First-principles data

Mn2VCo4Ga [Amm2] by GGA-PBEsol (remark: doubtful: it relaxed to a cell whose proportions differ from the given one's by over 8%) -> enthalpy of formation -0.17 eV per atom
Co2Cu5 [C2/m], (100) surface, 8.2 Å film by r²SCAN -> mean density of states in a window of roughly ±0.2 eV centred on E_F 0.539 states/eV per atom, spin polarization near E_F -45.81 %, maximum local spin moment 2.003 μB
Hf2TaSi2 [P4/mbm], (100) surface, 13.6 Å film by GGA-PBEsol -> mean density of states in a window of roughly ±0.2 eV centred on E_F 0.701 states/eV per atom
At2Br5Cl [Cm] by HSE06+D3(BJ) (remark: doubtful: it relaxed to a cell whose proportions differ from the given one's by over 8%) -> directionally averaged hole effective mass (harmonic mean) 1.237 m0, highest zone-center phonon frequency of the computed cell 302.4 cm^-1, formation energy referenced to the Cmc21 phases of AtCl3 and AtBr3 -2.260 meV/atom
V5Al2C3 [R-3m], neutral C vacancy defect (site 1 of 2), 40-atom cell, μ_i = μ_i(pure element) by LDA (remark: doubtful: it includes the strain energy of another functional's geometry) -> formation enthalpy 2.85 eV
Y5NiPb3 [P6_3/mcm], neutral Ni vacancy defect, supercell of 36 atoms by BLYP -> mean density of states in a window of roughly ±0.4 eV centred on E_F 0.752 states/eV per atom
MoCuAl4 [P4/mmm], (101) surface, 13.5 Å film by r²SCAN -> ⟨d_NN⟩ 2.432 angstrom
Sr2CaPbSe4 [P2/m], neutral Sr vacancy defect (site 2 of 2), supercell of 32 atoms by DD-RSH-CAM -> calculated HOMO-LUMO energy gap ΔE_HL 0.000 eV
CoAlGe [P4/nmm], (100) surface, 11.7 Å film by rVV10+SOC (remark: doubtful) -> workfunction 4.84 eV
Cs2AuAs [Cmcm], neutral As vacancy, 32-atom cell, from the pure elements by MACE-MPA-0 (machine-learned potential) (remark: doubtful: it relaxed to a cell whose proportions differ from the given one's by over 8%) -> formation enthalpy 1.98 eV
MoW3 [Fm-3m] by WC -> mean density of states in a window of roughly ±0.4 eV centred on E_F 0.526 states/eV per atom
VO [P4/nmm], (001)-oriented surface, 4.5 Å thick layer by GGA-PBEsol (remark: doubtful) -> maximum local spin moment 1.660 μB
MgZnS2 [Pmn2_1] by v2-sregTM -> calculated lowest direct band-gap energy E_dir 2.941 eV
YbZn11 [I4_1/amd], neutral Yb antisite on the Zn site (site 1 of 3), supercell of 24 atoms by r²SCAN -> mean outward displacement of first-shell atoms from the defect site 0.069 angstrom, largest atomic shift in the host crystal 0.096 angstrom
TiV3O6 [R3m], neutral C interstitial defect, 30-atom cell, μ_i = μ_i(pure element) by r²SCAN -> formation enthalpy 3.83 eV
SrBi2O4 [C2/m], Na on the Bi site (site 2 of 2), substitution level 1/8 by optPBE-vdW (remark: doubtful: the moment doesn't fit the electron count, so bands are partly filled on this k-mesh) -> net spin magnetic moment per cell 1.333 μB, maximum local spin moment 0.635 μB